{"compound": "LaTe", "space_group": "Pm-3m", "method": "AM05", "remark": "doubtful: it includes the strain energy of another functional's geometry", "energy relative to the rock-salt phase [meV per atom]": 87.93}
{"compound": "HfTiPb2O6", "space_group": "Amm2", "method": "r2SCANh", "calculated minimum vertical band gap [eV]": 3.377}
{"compound": "AlGaBN3", "space_group": "Cm", "method": "r2SCAN meta-GGA", "calculated VBM–CBM gap [eV]": 2.71}
{"compound": "beta-Si3N4", "space_group": "P63/m", "method": "HSE06@PBE", "calculated minimum vertical band gap [eV]": 5.961, "measured": "Si3N4 (c (cubic), Fd-3m): band gap 4.8 eV"}